Simulation summary

PET-OMat-S (machine-learned potential) run on Pb4CdSTe4 in R-3m, #166 finished: minimum optical phonon frequency ω_min at the Γ point (imaginary modes negative) = 22.87 cm⁻¹
DFT-PBEsol run on MgLa2SiO6 in I4/m, #87 finished: minimum optical phonon frequency ω_min at the Γ point (imaginary modes negative) = -37.34 cm⁻¹, average high-frequency dielectric constant = 4.754, polarization-averaged long-wavelength refractive index = 2.180, optical anisotropy Δn (ne − no) = 0.039
PET-OMAD-S (machine-learned potential) run on NbIrCo in P6_3/mmc, #194 finished: minimum optical phonon frequency ω_min at the Γ point (imaginary modes negative) = 110.4 cm⁻¹
vdW-DF-cx run on WNi2 in Immm finished: minimum optical phonon frequency ω_min at the Γ point (imaginary modes negative) = 133.0 cm⁻¹
BEEF-vdW run on In4Sb3Bi in P-43m, #215, (001) in-plane biaxial strain of +4.5% finished: minimum optical phonon frequency ω_min at the Γ point (imaginary modes negative) = 29.24 cm⁻¹
DFT-PBEsol run on Ga3Al2BAs6 in P3m1, #156, (0001) in-plane biaxial strain of +0.8% finished: minimum optical phonon frequency ω_min at the Γ point (imaginary modes negative) = 40.56 cm⁻¹
r2SCAN+D3(BJ) run on CB4Cl6O in R3m, #160, under 3 GPa finished: minimum optical phonon frequency ω_min at the Γ point (imaginary modes negative) = 42.54 cm⁻¹
HSE12s run on molybdenum mononitride in P6_3/mmc, #194, -0.5% strain applied along the [0001] axis finished: minimum optical phonon frequency ω_min at the Γ point (imaginary modes negative) = 129.3 cm⁻¹
DFT-PBEsol run on BaZrN2 in P4/nmm, #129 finished: minimum optical phonon frequency ω_min at the Γ point (imaginary modes negative) = 72.25 cm⁻¹
PBEsol+D3(BJ) run on LaFBr2 in P63/mmc, -1.5% uniaxial strain along [11-20] (remark: doubtful: it relaxed to a cell whose proportions differ from the given one's by over 8%) finished: minimum optical phonon frequency ω_min at the Γ point (imaginary modes negative) = 33.20 cm⁻¹
PET-MAD-S 1.6 (machine-learned potential) run on SrPbP in P4/nmm, at 4.5 GPa finished: minimum optical phonon frequency ω_min at the Γ point (imaginary modes negative) = 27.60 cm⁻¹
PET-MAD-S 1.6 (machine-learned potential) run on FrNa2AsO4 in I-42m, #121 finished: minimum optical phonon frequency ω_min at the Γ point (imaginary modes negative) = 77.73 cm⁻¹
DFT-r2SCAN run on CaAuZn2Ge in I4mm finished: minimum optical phonon frequency ω_min at the Γ point (imaginary modes negative) = 66.61 cm⁻¹
DFT-PBEsol run on Ti2Ru3Bi2 in R3m, on the lattice of Ti2Ru3Sb2 finished: minimum optical phonon frequency ω_min at the Γ point (imaginary modes negative) = 94.13 cm⁻¹
PET-OMat-S+D3(BJ) (machine-learned potential) run on Ga3B2As5 in Imm2, #44 finished: minimum optical phonon frequency ω_min at the Γ point (imaginary modes negative) = 56.60 cm⁻¹
r2SCAN+D3(BJ) run on Cu2ZrCl6 in R-3, #148 finished: minimum optical phonon frequency ω_min at the Γ point (imaginary modes negative) = 51.30 cm⁻¹
BEEF-vdW run on Al4NP2Bi in P-4m2 finished: minimum optical phonon frequency ω_min at the Γ point (imaginary modes negative) = 45.71 cm⁻¹
PET-MAD-S 1.6 (machine-learned potential) run on Ga2AlP2As in P3m1, #156 finished: minimum optical phonon frequency ω_min at the Γ point (imaginary modes negative) = 69.36 cm⁻¹
rigid-ion Morse (force field) run on wurtzite zinc oxide, (10-10) in-plane biaxial strain of -1.2% finished: minimum optical phonon frequency ω_min at the Γ point (imaginary modes negative) = 110.6 cm⁻¹
B3LYP+SOC run on Na2CaSnCl6 in R3, #146 finished: minimum optical phonon frequency ω_min at the Γ point (imaginary modes negative) = 71.20 cm⁻¹
DFT-PBEsol run on Sn2GeSTe2 in P3m1 finished: minimum optical phonon frequency ω_min at the Γ point (imaginary modes negative) = 51.62 cm⁻¹
DFT-PBEsol run on Na3Ag2AuF6 in C2/m, #12, (001) in-plane biaxial strain of +0.8% finished: minimum optical phonon frequency ω_min at the Γ point (imaginary modes negative) = 23.81 cm⁻¹, average high-frequency dielectric constant = 3.456, polarization-averaged long-wavelength refractive index = 1.859
SevenNet-0+D3(BJ) (machine-learned potential) run on Ba2MgF6 in P-3m1, #164 finished: minimum optical phonon frequency ω_min at the Γ point (imaginary modes negative) = -41.91 cm⁻¹
PET-MAD-S 1.6 (machine-learned potential) run on InGa4P4Sb in R3m, #160, shear strain of +2.25% between the [11-20] and [1-100] directions finished: minimum optical phonon frequency ω_min at the Γ point (imaginary modes negative) = 37.14 cm⁻¹
DFT-PBEsol run on In2AlN3 in P3m1, #156, under 10 GPa finished: minimum optical phonon frequency ω_min at the Γ point (imaginary modes negative) = 61.43 cm⁻¹, mean phonon thermal conductivity κph at a temperature of 300 K = 65.59 W m-1 K-1, lattice thermal conductivity κ⊥ (normal to c) at 300 K = 74.71 W m-1 K-1, lattice contribution to the c-axis thermal conductivity at 300 K = 47.35 W m-1 K-1, direction-averaged lattice contribution to the thermal conductivity at 300 K with every element isotopically pure = 66.00 W m-1 K-1
DFT-PBEsol run on indium(I) chloride in Cmcm, #63, (001) in-plane biaxial strain of -0.75% finished: minimum optical phonon frequency ω_min at the Γ point (imaginary modes negative) = 24.52 cm⁻¹
rVV10 run on copper(I) fluoride in I4/mmm, #139 finished: minimum optical phonon frequency ω_min at the Γ point (imaginary modes negative) = 56.80 cm⁻¹
DFT-HSE06 run on Ga3AlP3Sb in Amm2, #38, lattice parameters set to Ga3AlAs3Sb values finished: minimum optical phonon frequency ω_min at the Γ point (imaginary modes negative) = 66.27 cm⁻¹
DFT-r2SCAN run on TaTi3Ge2 in I4mm, #107 finished: minimum optical phonon frequency ω_min at the Γ point (imaginary modes negative) = 107.3 cm⁻¹
MACE-MPA-0 (machine-learned potential) run on NaSnAs in R3m, #160 finished: minimum optical phonon frequency ω_min at the Γ point (imaginary modes negative) = 88.62 cm⁻¹
DFT-r2SCAN run on potassium metagallate in P6_3/mmc, #194, lattice parameters set to KScO2 values finished: minimum optical phonon frequency ω_min at the Γ point (imaginary modes negative) = 53.20 cm⁻¹, average high-frequency dielectric constant = 3.648, polarization-averaged long-wavelength refractive index = 1.910, optical anisotropy Δn (ne − no) = -0.179
SevenNet-l3i5 (machine-learned potential) run on KGaSnSeS3 in P1, #1, lattice parameters set to KGaGeSeS3 values finished: minimum optical phonon frequency ω_min at the Γ point (imaginary modes negative) = 52.36 cm⁻¹